DFT results

formula	space group	case	theory	result	lab value
Zn2Cd5Se3Te4	P1, triclinic	-	r²SCAN	lattice constant a 4.407 Å; lattice constant b 9.862 Å; lattice constant c 10.84 Å	-
Ta2Hf3S3Se7	P3m1, trigonal	substitutional As on the S site (As_S) (site 2 of 3), 1 in 9	r2SCAN+D3(BJ)	lattice constant a 3.612 Å; lattice constant c 30.47 Å; mean distance from the doped site to its 3 nearest neighbours 2.618 Å; change in volume per atom -0.320 %	-
Sc3O	P6322	-	r²SCAN	lattice constant a 5.638 Å; lattice constant c 5.200 Å; density 3.500 g/cm³; mean distance to the nearest neighbour 2.245 Å; shortest distance between two atoms 2.245 Å	-
MgCN2	R-3m	Ge substituting for N, 1 in 32	r²SCAN	lattice constant a 3.307 Å; lattice constant c 14.26 Å; mean distance from the doped site to its nearest neighbour 1.746 Å; change in volume per atom 3.608 %	-
RuZr5	P4/mmm, tetragonal	-	r²SCAN	lattice constant a 3.266 Å; lattice constant c 11.95 Å	-
ZnO2	Pa-3	-	PBEsol	lattice constant a 4.869 Å	a = 4.871 Å (cubic, X-ray diffraction)
MgTa2Pd9	P4/mmm	Mo substituting for Ta, 1 in 8	r²SCAN	lattice constant a 3.932 Å; lattice constant c 11.80 Å; mean distance from the doped site to its 12 nearest neighbours 2.782 Å; change in volume per atom 0.015 %	-
Zn3Rh2Y	P6/mmm, hexagonal	substitutional Ru on the Rh site (Ru_Rh), 1 in 12	r²SCAN	lattice constant a 5.247 Å; lattice constant c 4.150 Å; mean distance from the doped site to its 6 nearest neighbours 2.574 Å; change in volume per atom 0.007 %	-
Al3Pt2	P-3m1, trigonal	substitutional Sn on the Al site (Sn_Al) (11-fold site), 1 in 27	r²SCAN	lattice constant a 4.229 Å; lattice constant c 5.200 Å; mean distance from the doped site to its 11 nearest neighbours 2.886 Å; change in volume per atom 1.044 %	-
V2Zr4C3N3	P3m1, trigonal	-	PBEsol	lattice constant a 3.181 Å; lattice constant c 15.17 Å	-
Pb3NiY5	P63/mcm, hexagonal	substitutional Au on the Ni site (Au_Ni), 1 in 4	r²SCAN	lattice constant a 9.145 Å; lattice constant c 6.756 Å; mean distance from the doped site to its 6 nearest neighbours 2.914 Å; change in volume per atom 0.861 %	-
SnZnPSb	I212121, orthorhombic	substitutional Pb on the Sn site (Pb_Sn), 1 in 8	r²SCAN	lattice constant a 5.970 Å; lattice constant b 5.999 Å; lattice constant c 12.06 Å; mean distance from the doped site to its 4 nearest neighbours 2.763 Å; change in volume per atom 0.633 %	-